Computed values

r2SCAN+rVV10 predicts that the reaction Co(CO)3(NO) → Co(CO)3* + NO* at a full inhibitor layer of butanethiol (bound by BuSH → C4H9S* + ½ H2; 5.6 per nm²) on clean (100)-oriented TiN surface (simulation cell cross-section 1.78 nm²) (remark: other bonds change too; the inhibitors move aside, over an unknown barrier; the reference layer relaxed to a lower form) has a q_Bader of the reacting Ti atom at the transition state of 1.96 e, a q_Bader of the reacting Co atom at the transition state of 0.73 e and a q_Bader of the reacting N atom at the transition state of -0.57 e.
r2SCAN+rVV10 predicts that the reaction Ru(EtCp)2 → C14H17Ru* + H* (by C-H scission; Ru(EtCp)2 = bis(ethylcyclopentadienyl)ruthenium) on clean (100)-oriented TiC surface (simulation cell cross-section 1.21 nm²) (remark: crowded by its periodic images) has a q_Bader of the reacting Ti atom at the transition state of 1.82 e, a q_Bader of the reacting C atom at the transition state of -0.44 e and a q_Bader of the reacting H atom at the transition state of 0.20 e.